Calculations on tetragonal barium copper hafnium oxide BaCuHfO$_{4}$ [#107] (at 8 GPa) with r2SCAN+rVV10 (remark: doubtful) yield a density of states N(E) averaged over approximately E$_{F}$ ± 0.2 eV of 0.090 states/eV per atom.
Calculations on Pd3Ir [C2/c] with r2SCAN yield a density of states N(E) averaged over approximately E$_{F}$ ± 0.2 eV of 1.417 states/eV per atom.
Calculations on tetragonal Al$_{2}$MnAg intermetallic [#123] with PBEsol yield a density of states N(E) averaged over approximately E$_{F}$ ± 0.2 eV of 0.469 states/eV per atom, a Fermi-surface average of v$_{F}$ of 4.006 10⁵ m/s, a DOS spin polarization near E$_{F}$ of -15.12 % and a maximum local spin moment of 2.049 μ_B.
With r2SCAN, we obtain for hexagonal close-packed Ir a density of states N(E) averaged over approximately E$_{F}$ ± 0.2 eV of 1.090 states/eV per atom and a Fermi-surface average of v$_{F}$ of 5.983 10⁵ m/s.
With r2SCAN, we obtain for hexagonal YOs$_{3}$Pb$_{2}$ intermetallic [#191] (at 3 GPa) a density of states N(E) averaged over approximately E$_{F}$ ± 0.2 eV of 1.208 states/eV per atom.
With r2SCAN, we obtain for hexagonal barium aluminum germanide BaAlGe [#187] (+2.25% biaxial strain in the (0001) plane, other dimensions held) a density of states N(E) averaged over approximately E$_{F}$ ± 0.2 eV of 0.491 states/eV per atom, a Fermi-surface average of v$_{F}$ of 4.948 10⁵ m/s, an elastic strain energy of 11.10 meV/atom and an average in-plane stress (σ$_{xx}$ + σ$_{yy}$)/2 (tensile > 0) of 2.736 GPa.
Calculations on tetragonal yttrium gold silver antimonide Y$_{2}$AuAgSb$_{4}$ [#115] with vdW-DF-cx+U yield a density of states N(E) averaged over approximately E$_{F}$ ± 0.2 eV of 0.293 states/eV per atom.
Calculations on an ultrathin sheet of ordered TiS$_{1.5}$Se$_{0.5}$ with LDA yield a density of states N(E) averaged over approximately E$_{F}$ ± 0.2 eV of 0.191 states/eV per atom.
With r2SCAN+D3(BJ), we obtain for trigonal Nb1 Pt1 S2 Se2 [#156] a density of states N(E) averaged over approximately E$_{F}$ ± 0.2 eV of 0.397 states/eV per atom.
With AM05, we obtain for cubic TiPdZn$_{2}$ intermetallic [#225] (+0.8% uniaxial strain along [110]) a density of states N(E) averaged over approximately E$_{F}$ ± 0.2 eV of 0.492 states/eV per atom, a Fermi-surface average of v$_{F}$ of 3.157 10⁵ m/s, an elastic strain energy of 0.352 meV/atom and a uniaxial normal stress (compression negative) of 1.054 GPa.
With AM05, we obtain for cubic IrCo$_{3}$ intermetallic [#221] a density of states N(E) averaged over approximately E$_{F}$ ± 0.2 eV of 1.534 states/eV per atom, a DOS spin polarization near E$_{F}$ of -6.16 % and a maximum local spin moment of 1.170 μ_B.
With r2SCAN, we obtain for cubic SrTl intermetallic [#221] a density of states N(E) averaged over approximately E$_{F}$ ± 0.2 eV of 0.544 states/eV per atom and a Fermi-surface average of v$_{F}$ of 8.460 10⁵ m/s.